Computed values

crystal; symmetry; system; functional; surface energy [J/m2]
BaGaSbF; P4/nmm; (100) surface plane, film thickness 9.6 Å; r²SCAN+D3(BJ)-ATM+SOC; 0.45